Task: estimate the r2SCAN meta-GGA result for Na2ScInI6 in R3, #146.
Answer: formation energy -1.39 eV atom⁻¹

Q: What does DFT (PBEsol) give for MoCo5 in P-62m, #189?
A: The formation energy is 0.00 eV atom⁻¹.